Calculated properties

| formula | case | theory | remark | C_Q (e²qQ/h) of ¹⁷O [MHz] |
|---|---|---|---|---|
| reduced-density amorphous InGaZnO4 (ρ = 4.75 g cm⁻³) | O atom (bonded to 1 Ga and 2 Zn at 1.81 to 1.91 Å), pristine, quenched model 7 | LAK on r2SCAN geometries | such values missed their lab check; a learned potential made the glass | 5.17 |